DFT results

ReAu3Cu (space group C2/c) (constrained to the MnAu3Cu lattice) was studied in DFT (r2SCAN), where its mean density of states in a window of roughly ±0.2 eV centred on E_F equals 0.461 states/eV per atom, its spin polarization ratio near the Fermi energy equals 16.97 % and its largest on-site spin moment equals 1.892 Bohr magnetons. Within DFT (PBEsol), cubic perovskite strontium ferrate(IV) ((111) in-plane biaxial strain of +1%) is found to have a mean density of states in a window of roughly ±0.2 eV centred on E_F of 0.227 states/eV per atom, a spin polarization ratio near the Fermi energy of -29.45 %, a largest on-site spin moment of 2.793 Bohr magnetons, an E_strained − E_unstrained of 2.203 meV per atom and a mean biaxial stress (tension positive) of 3.533 GPa. Measurements on unstrained SrFeO3 (perovskite, Pm-3m) find an ordered moment of 2.7 μB (for Fe, 77 K, helical spin structure). V2Mn2C3 (space group C2/m) was studied in mBEEF, where its mean density of states in a window of roughly ±0.2 eV centred on E_F equals 0.382 states/eV per atom, its spin polarization ratio near the Fermi energy equals -15.99 % and its largest on-site spin moment equals 3.003 Bohr magnetons. BaPtCdGa2 (space group I-4m2) (-2.25% strain applied along the [110] axis) was studied in r2SCAN-L, where its mean density of states in a window of roughly ±0.2 eV centred on E_F equals 0.641 states/eV per atom. Within DFT (r2SCAN), SrCrF6 (space group Fm-3m) (remark: doubtful: the run may have ended in a false, metastable or unconverged electronic or spin state) is found to have a mean density of states in a window of roughly ±0.2 eV centred on E_F of 0.980 states/eV per atom. NdNi4Sn (space group Cmmm) was studied in DFT (r2SCAN), where its mean density of states in a window of roughly ±0.2 eV centred on E_F equals 0.818 states/eV per atom, its spin polarization ratio near the Fermi energy equals 15.96 % and its largest on-site spin moment equals 2.797 Bohr magnetons. Within DFT (r2SCAN), Ta2Co (space group I4/mcm) ((110) in-plane biaxial strain of +1%) (remark: doubtful: the average over energy may be far from the value at the Fermi level itself, and can even change the other way) is found to have a mean density of states in a window of roughly ±0.2 eV centred on E_F of 0.853 states/eV per atom. TiRh5 (space group Cmmm) was studied in DFT (PBEsol), where its mean density of states in a window of roughly ±0.2 eV centred on E_F equals 1.058 states/eV per atom. LaFeSi (space group P4/nmm) was studied in DFT (LDA), where its mean density of states in a window of roughly ±0.2 eV centred on E_F equals 0.905 states/eV per atom. LuIrAl (space group P-62m) was studied in DFT (LDA), where its mean density of states in a window of roughly ±0.2 eV centred on E_F equals 0.618 states/eV per atom. Cr2Ir (space group Cmcm) was studied in DFT (PBEsol) (remark: doubtful: the average over energy may be far from the value at the Fermi level itself, and can even change the other way), where its mean density of states in a window of roughly ±0.2 eV centred on E_F equals 1.212 states/eV per atom. Zr3Ru2Cu (space group P4/mmm) was studied in DFT (PBEsol), where its mean density of states in a window of roughly ±0.2 eV centred on E_F equals 0.615 states/eV per atom. Within TASK, BaLaTi2O6 (space group P4/mmm) is found to have a mean density of states in a window of roughly ±0.2 eV centred on E_F of 0.279 states/eV per atom. SrCo3B (space group Imma) was studied in DFT (PBEsol), where its mean density of states in a window of roughly ±0.2 eV centred on E_F equals 0.884 states/eV per atom, its spin polarization ratio near the Fermi energy equals -58.11 %, its VRH shear modulus G equals 49.60 GPa, its VRH Young's modulus equals 129.6 GPa, its largest on-site spin moment equals 1.247 Bohr magnetons and its Voigt-Reuss-Hill Poisson ratio ν_VRH equals 0.307. Within LAK, Sc3InO (space group Pm-3m) (+1% strain applied along the [111] axis) is found to have a mean density of states in a window of roughly ±0.2 eV centred on E_F of 0.735 states/eV per atom, an E_strained − E_unstrained of 0.666 meV per atom and a stress along the uniaxial loading direction (positive for tension) of 1.680 GPa. Ge2Ga2S5 (space group P-3m1) ((0001) in-plane biaxial strain of -2.4%) was studied in hybrid DFT (HSE06), where its mean density of states in a window of roughly ±0.2 eV centred on E_F equals 0.089 states/eV per atom. Cr8Ir (space group I4/mmm) (+3% strain applied along the [001] axis) was studied in vdW-DF-cx, where its mean density of states in a window of roughly ±0.2 eV centred on E_F equals 1.056 states/eV per atom. Within PBEsol+SOC, PuSi (space group Pnma) is found to have a mean density of states in a window of roughly ±0.2 eV centred on E_F of 3.024 states/eV per atom, a largest on-site spin moment of 4.769 Bohr magnetons and a largest magnitude of the atomic orbital moment μ_L of 2.443 Bohr magnetons. A15 Nb3Al (space group Pm-3n) (-1.5% uniaxial strain along [001]) was studied in r2SCAN+SOC, where its mean density of states in a window of roughly ±0.2 eV centred on E_F equals 1.369 states/eV per atom, its E_strained − E_unstrained equals 0.513 meV per atom and its stress along the uniaxial loading direction (positive for tension) equals -1.971 GPa. MnFe4PdPt2 (space group Pmmm) was studied in DFT (r2SCAN), where its mean density of states in a window of roughly ±0.2 eV centred on E_F equals 0.457 states/eV per atom, its spin polarization ratio near the Fermi energy equals -31.23 % and its largest on-site spin moment equals 3.805 Bohr magnetons. Tl2NbBr2I4 (space group I4/mmm) (constrained to the Cs2NbBr2I4 lattice) was studied in DFT (PBEsol), where its mean density of states in a window of roughly ±0.2 eV centred on E_F equals 0.964 states/eV per atom. Within DFT (LDA), MgPd2Ag (space group F-43m) is found to have a mean density of states in a window of roughly ±0.2 eV centred on E_F of 0.345 states/eV per atom and a Fermi velocity averaged over the Fermi surface of 7.475 10⁵ m/s. Within mBEEF, Sn7C (space group Pm) is found to have a mean density of states in a window of roughly ±0.2 eV centred on E_F of 0.218 states/eV per atom. Within DFT (r2SCAN), HfNbMoS6 (space group R3) (remark: not the ground state) is found to have a mean density of states in a window of roughly ±0.2 eV centred on E_F of 0.244 states/eV per atom, a spin polarization ratio near the Fermi energy of 23.00 % and a largest on-site spin moment of 1.970 Bohr magnetons. yttrium(III) phosphide (YP) (space group Fm-3m) was studied in MS-B86bl, where its mean density of states in a window of roughly ±0.2 eV centred on E_F equals 0.081 states/eV per atom. Within DFT (PBEsol), Ba3Al2In4 (space group C2/m) (at 6 GPa) is found to have a mean density of states in a window of roughly ±0.2 eV centred on E_F of 0.491 states/eV per atom. Within DFT (LDA), Li3Dy (space group Fm-3m) (on the lattice of Mg3Dy) (remark: doubtful: the run may have ended in a false, metastable or unconverged electronic or spin state) is found to have a mean density of states in a window of roughly ±0.2 eV centred on E_F of 5.556 states/eV per atom, a Fermi velocity averaged over the Fermi surface of 0.688 10⁵ m/s and a spin polarization ratio near the Fermi energy of -80.03 %. FeIr3 (space group I4/mmm) was studied in TM, where its mean density of states in a window of roughly ±0.2 eV centred on E_F equals 0.892 states/eV per atom, its Fermi velocity averaged over the Fermi surface equals 3.920 10⁵ m/s, its spin polarization ratio near the Fermi energy equals 9.63 % and its largest on-site spin moment equals 2.774 Bohr magnetons. Within DFT (PBEsol), Sc2TeS (space group R3m) ((10-10) plane strained biaxially by +2%, remaining dimensions unchanged) (remark: doubtful: the k-mesh, or the interpolation on it, may be too coarse) is found to have a mean density of states in a window of roughly ±0.2 eV centred on E_F of 0.234 states/eV per atom and a Fermi velocity averaged over the Fermi surface of 2.829 10⁵ m/s. Within hybrid DFT (HSE06), L12 TiPd3 (space group Pm-3m) ((111) in-plane biaxial strain of -2%) is found to have a mean density of states in a window of roughly ±0.2 eV centred on E_F of 0.253 states/eV per atom and a Fermi velocity averaged over the Fermi surface of 3.943 10⁵ m/s. Within AM05, Cr2Hf2C3 (space group R3m) (remark: doubtful: the average over energy may be far from the value at the Fermi level itself, and can even change the other way) is found to have a mean density of states in a window of roughly ±0.2 eV centred on E_F of 0.297 states/eV per atom. Within DFT (PBEsol), Au6PbBi (space group Pmm2) (constrained to the Au6GaBi lattice) is found to have a mean density of states in a window of roughly ±0.2 eV centred on E_F of 0.296 states/eV per atom.